First-principles data

Formula & System & Method & Remark & Quadrupole coupling C_Q of ¹⁷O [MHz] & Field-gradient asymmetry η \\
\hline
amorphous InGaZnO4 (a-InGaZnO4) & O atom (neighbours Zn at 1.89 Å (which has 4 O), Zn at 1.94 Å (3 O), In at 2.05 Å (4 O), Zn at 2.33 Å (5 O); 3.89 Å from the defect) at an O vacancy holding one H (charge -1; as H on metal; the missing O was bonded to 1 In and 3 Zn; nearest metals In at 1.4 Å, Zn at 2.2 Å, Zn at 2.4 Å, Zn at 3.0 Å and In at 3.2 Å) & LAK on r2SCAN geometries & such values missed their lab check; a learned potential made the glass; metals trap two of the electrons, and in HSE06 such forms are almost never as stable as charge +1; includes a lasting rearrangement of the glass & 3.81 & 0.77 \\